Crystal, Symmetry, Case, Theory, Result
CsRbNaAlH6, #216, (001) plane strained biaxially by -1%, r2SCAN, "lowest zone-centre optic mode frequency (negative when imaginary) 86.19 cm^-1; mean high-frequency relative permittivity 3.296; n_avg (long-wavelength limit, mean over directions) 1.816; refractive index difference ne − no 0.005"
SiCl4, #121, fixed SiBr4 cell, PET-MAD-S 1.6+D3(BJ) (machine-learned potential), lowest zone-centre optic mode frequency (negative when imaginary) 35.46 cm^-1
LaLuO3, #148, -, r2SCAN, "lowest zone-centre optic mode frequency (negative when imaginary) 110.9 cm^-1; mean high-frequency relative permittivity 4.139; n_avg (long-wavelength limit, mean over directions) 2.034; refractive index difference ne − no -0.044"
Fe5NiGa2, #139, -, HSE06, lowest zone-centre optic mode frequency (negative when imaginary) 95.08 cm^-1